Computed values

## InPt₂Y₂ (P4/mbm)
PBE results
energy of formation: -1.1 eV per atom

## ScNaSbBr₇ (P1̄)
r2SCAN+rVV10 results
energy of formation: -1.4 eV per atom

## FeB₂O₃F₂ (P2/c)
r2SCAN+U results
energy of formation: -2.5 eV per atom

## Na2SrCuF7 (Cmmm)
r²SCAN results
energy of formation: -2.9 eV per atom

## La₆Te₂SI₆ (P3̄1m)
r2SCAN+rVV10 results
energy of formation: -1.8 eV per atom

## NiPCl₈ (F4̄3m)
r2SCAN+rVV10 results
energy of formation: -0.8 eV per atom

## Ru₂MnO₆ (P3̄1m)
r2SCAN+U results
energy of formation: -1.4 eV per atom

## Ti2NiP2 (P63/mmc)
r²SCAN results
energy of formation: -1.2 eV per atom

## BiThLu (I4/mmm)
r2SCAN+rVV10 results
energy of formation: -0.5 eV per atom

## CoBa₂Ag₂O₂Se₂ (I4/mmm)
r²SCAN results
energy of formation: -1.5 eV per atom

## boron oxide (I4̄2d)
PBE results
energy of formation: -2.4 eV per atom
expt.: B2O3 (amorphous): formation enthalpy -297.6 kcal/mol, or -2.581 eV/atom (298 K, glass)

## In₃Rh₃La (I4/mmm)
r²SCAN results
energy of formation: -0.6 eV per atom